Computed values

When the (010) surface of La3Ru2Cu4 in C2/m (4.2 Å film) is calculated with GGA-PBEsol, the density of electronic states g(E) within roughly 0.2 eV on either side of the Fermi level is 0.694 states/eV per atom. When the (101̄0) surface plane of hexagonal SnCo₃Nb₂ in P6₃/mmc (12.9 Å film) is calculated with HSE, the density of electronic states g(E) within roughly 0.2 eV on either side of the Fermi level is 0.619 states/eV per atom.